orthorhombic Ni2CoGe2 (No. 62)
functional: DFT (r2SCAN)
ΔEf: -0.19 eV/atom

monoclinic NH4CrI3 (No. 9)
functional: hybrid DFT (HSE06)
calculated smallest direct band-gap energy Eg,dir: 2.44 eV